First-principles data

compound, symmetry, case, theory, remark, result
orthorhombic PbAcCuS3, Cmcm, -, r²SCAN, -, density 6.60 g/cm³; energy above competing phases 67 meV/atom; cohesive energy 4.47 eV/atom
hexagonal Nb2BAs, P63/mmc, -, r²SCAN, -, volume 14.9 Å³ per atom
tetragonal YPaO4, I41/amd, -, HSE06, -, theoretical least direct gap 4.70 eV
monoclinic CeCl2F6, Cm, -, r2SCAN+rVV10, -, energy of formation -2.37 eV per atom
rhombohedral TlGeI3, R3m, -, optB86b-vdW, -, volume 41.2 Å³ per atom
monoclinic HfP2S7, C2, -, r2SCAN+rVV10, -, net moment 0.00 μB per atom
tetragonal Ni2BH, I4/mcm, -, r²SCAN, -, volume 7.0 Å³ per atom
monoclinic Tl2SnBr2F4, C2/m, -, r2SCAN+rVV10, -, net moment 0.00 μB per atom
orthorhombic disodium metasilicate (Na2SiO3), Cmc21, -, r2SCAN+rVV10, without LO-TO splitting, top optical phonon 1025 cm⁻¹
pekovite (SrSi2B2O8), -, non-spin-polarized, r²SCAN, -, density 3.37 g/cm³; cohesive energy 6.56 eV/atom
orthorhombic dirhenium pentoxide (Re2O5), Cmmm, -, "a learned potential, harmonic, on a structure that the potential relaxed and DFT didn't", -, "lowest optical phonon at Γ (negative if imaginary) by a learned potential 95 cm⁻¹; highest phonon at Γ without the LO shift by a learned potential 877 cm⁻¹; lowest phonon among the waves that double the cell (negative if imaginary) by a learned potential 35 cm⁻¹; most imaginary phonon (negative, or 0 if there is none) by a learned potential 0 cm⁻¹; top of the phonon spectrum by a learned potential 927 cm⁻¹; mean phonon frequency by a learned potential 416 cm⁻¹"
rhombohedral ScAl3(BO3)4, R32, -, r²SCAN, -, net moment 0.00 μB per atom
tetragonal SrTa2Cl12, I4122, non-spin-polarized, r2SCAN+rVV10, -, density 3.50 g/cm³; cohesive energy 4.19 eV/atom
tetragonal Li3Ga4, P-4m2, -, r²SCAN, -, net moment 0.00 μB per atom
monoclinic ScAlSe3, C2/m, -, rev-vdW-DF2, -, theoretical band gap 1.36 eV
hexagonal WRuP2, P63/mmc, -, "a learned potential, which relaxed it where DFT didn't", -, "volume, as a learned potential alone relaxes it 14.16 Å³ per atom; formation energy, as a learned potential alone relaxes it -0.390 eV per atom; energy above rivals, as a learned potential alone relaxes it 121 meV per atom"
orthorhombic Cs2CuSb, Cmcm, -, HSE06, -, net moment 0.00 μB per atom
TlCuThTeSe2, Cmcm, -, r2SCAN+rVV10, without LO-TO splitting, top optical phonon 185 cm⁻¹
cubic CaMgPb2, Fm-3m, -, r²SCAN, -, volume 27.6 Å³ per atom
tetragonal BaZnSbP, P4/nmm, -, "r2SCAN+rVV10, from the optical spectrum", -, plasma energy of the free electrons 4.53 eV
AgGaSiTe4, I-4, -, DD-RSH-CAM with spin-orbit coupling, -, theoretical excess of the least direct gap over the band gap by DD-RSH-CAM 0.40 eV
orthorhombic CrSeI, Pmmn, -, r2SCAN+rVV10, -, density-of-states mass of the electrons 2.71 mₑ; electron mass in the lightest direction 0.25 mₑ; electron mass in the heaviest direction 15.88 mₑ; electrons' distance to the next band at their edge 0.07 eV; density-of-states mass of the holes 0.68 mₑ; hole mass in the lightest direction 0.11 mₑ
tetragonal SrPd2Cd2, I4/mmm, "wavelength: 633, thickness: 10", "r2SCAN, for the best-conducting or the mean polarisation", -, energy of the lowest plasmon for the best-conducting or the mean polarisation 6.33 eV
orthorhombic K2PtSe2, Immm, -, evGW0, -, theoretical band gap 2.37 eV